According to MACE-MPA-0 (machine-learned potential), RuCo3Si8 in C2/m has a minimum optical phonon frequency ω_min at the Γ point (imaginary modes negative) of 57.77 cm^-1.
At the r²SCAN level, IrO2 in P42/mnm (-1% uniaxial strain along [110]) shows a minimum optical phonon frequency ω_min at the Γ point (imaginary modes negative) of 176.2 cm^-1.
At the rigid-ion Morse (force field) level, cubic BaZrO3 in Pm-3m (+2.4% uniaxial strain along [111], other dimensions held) shows a minimum optical phonon frequency ω_min at the Γ point (imaginary modes negative) of 120.7 cm^-1.
According to GGA-PBE, YRh3C in Pm-3m (-1.5% uniaxial strain parallel to [111]) has a minimum optical phonon frequency ω_min at the Γ point (imaginary modes negative) of 93.36 cm^-1.
According to GGA-PBEsol, Ca6TiO8 in Fm-3m has a minimum optical phonon frequency ω_min at the Γ point (imaginary modes negative) of 127.5 cm^-1 and an average ε_∞ of 3.891.
According to GGA-PBEsol, WRuIrCo in Pmmm has a minimum optical phonon frequency ω_min at the Γ point (imaginary modes negative) of 99.00 cm^-1.
At the PBE+D4 level, Al2PAs in R3m shows a minimum optical phonon frequency ω_min at the Γ point (imaginary modes negative) of 88.33 cm^-1.
According to GGA-PBEsol, AgHF2 in R-3m (4 GPa) has a minimum optical phonon frequency ω_min at the Γ point (imaginary modes negative) of 71.74 cm^-1 and an average ε_∞ of 3.296.
According to GGA-PBE, GaAlSe3 in R3c has a minimum optical phonon frequency ω_min at the Γ point (imaginary modes negative) of 80.51 cm^-1.
According to GGA-PBEsol, TiMo in Cmmm (sheared by +1.12% between the [100] and [010] axes) has a minimum optical phonon frequency ω_min at the Γ point (imaginary modes negative) of 175.1 cm^-1.
According to PBE+D3, GaAlN2 in P3m1 has a minimum optical phonon frequency ω_min at the Γ point (imaginary modes negative) of 199.4 cm^-1.
At the MACE-MPA-0 (machine-learned potential) level, Sc2Sn2O7 in Fd-3m shows a minimum optical phonon frequency ω_min at the Γ point (imaginary modes negative) of 32.03 cm^-1.
According to PBE+D3(BJ), CdZnO2 in Pmc21 has a minimum optical phonon frequency ω_min at the Γ point (imaginary modes negative) of 29.42 cm^-1.
At the SevenNet-l3i5 (machine-learned potential) level, V2MnRu in P4/mmm shows a minimum optical phonon frequency ω_min at the Γ point (imaginary modes negative) of 146.7 cm^-1.
According to GGA-PBEsol, cubic PbHfO3 in Pm-3m has a minimum optical phonon frequency ω_min at the Γ point (imaginary modes negative) of -111.5 cm^-1.
According to PET-MAD-S 1.6 (machine-learned potential), Au3InPd4 in P-3m1 has a minimum optical phonon frequency ω_min at the Γ point (imaginary modes negative) of 31.44 cm^-1.
According to DFT-LDA, Pb3Ge in C2/m has a minimum optical phonon frequency ω_min at the Γ point (imaginary modes negative) of 13.28 cm^-1.
According to DFT-LDA, HgZnSSe in R3m (+1% biaxial strain parallel to (0001)) has a minimum optical phonon frequency ω_min at the Γ point (imaginary modes negative) of 32.24 cm^-1.
At the DFT-LDA level, SrFCl in F-43m shows a minimum optical phonon frequency ω_min at the Γ point (imaginary modes negative) of 121.5 cm^-1.
According to PET-OMat-S (machine-learned potential), HfZr2MoO8 in Pmm2 has a minimum optical phonon frequency ω_min at the Γ point (imaginary modes negative) of 60.04 cm^-1.
According to MACE-MPA-0 (machine-learned potential), Cd2Hg2S3Te in P3m1 has a minimum optical phonon frequency ω_min at the Γ point (imaginary modes negative) of 22.58 cm^-1.
At the PET-OMat-S (machine-learned potential) level, Ga2CGe in P63/mmc shows a minimum optical phonon frequency ω_min at the Γ point (imaginary modes negative) of 10.08 cm^-1.
According to MACE-MPA-0 (machine-learned potential), 4H-Ge has a minimum optical phonon frequency ω_min at the Γ point (imaginary modes negative) of 58.15 cm^-1.
According to r²SCAN, ZrTa2C3 in P-3m1 (uniaxially strained by +2.4% along [0001], zero transverse strain) has a minimum optical phonon frequency ω_min at the Γ point (imaginary modes negative) of 85.53 cm^-1.